CaLu2Te4 [P2/c, monoclinic] was studied in r2SCAN+rVV10, where its V/N equals 32.4 A^3/atom.